Computed values

- Co monomer on Mo(110) with a quarter of the first-layer atoms replaced by Zn: r2SCAN+rVV10 (remark: the added element's arrangement is assumed) nearest-neighbor Mo distance at the lowest-energy site 2.38 Å, zad − z_top(clean) at the lowest-energy site 1.52 Å, Bader charge at the lowest-energy site -0.27 e, size of the adatom's Hirshfeld spin moment at its lowest-energy binding site 1.93 μB
- a single C adatom on monolayer MoTe2: r2SCAN+rVV10 (remark: the adatom is metastable, as it's lower once it enters or rearranges the surface) nearest-neighbor Mo distance at the lowest-energy site 1.95 Å, zad − z_top(clean) at the lowest-energy site -0.42 Å, Bader charge at the lowest-energy site -1.08 e, size of the adatom's Hirshfeld spin moment at its lowest-energy binding site 0.00 μB